formula & space group & system & theory & remark & result \\
\hline
ordered PbSe$_{0.625}$Te$_{0.375}$ & R-3m & neutral missing Se atom (v$_{Se}$) (site 3 of 3), 48-atom simulation cell & HSEsol+SOC & doubtful: the step to a band edge, which was taken from another method's bands, may not hold here & calculated widest band gap in the vicinity of the Fermi level 0.203 eV; calculated HOMO-LUMO gap 0.203 eV \\
BeP$_{2}$ (beryllium diphosphide) & C2/c & Li atom occupying a P lattice site (Li$_{P}$) (site 4 of 5), 1-in-32 replacement & r2SCAN & - & substitutional energy 1.9 eV \\
2H-niobium(IV) selenide & P6$_{3}$/mmc & Cr atom occupying a Nb lattice site (Cr$_{Nb}$), 1-in-8 replacement & r2SCAN & doubtful: the cells may be in different spin or electronic states, so their differences needn't come from the stated change & electronic density of states near the Fermi level (within about 0.4 eV) 0.331 states/eV per atom; DOS spin polarization near E$_{F}$ -41.11 %; M$_{tot}$ per cell 6.238 μ_B \\
ordered Mg$_{0.2}$Cd$_{0.4}$Hg$_{0.4}$S & I-4m2 & Al atom occupying a Mg lattice site (Al$_{Mg}$), 1-in-5 replacement & N12 & doubtful: it includes the strain energy of another functional's geometry & substitutional energy 0.9 eV \\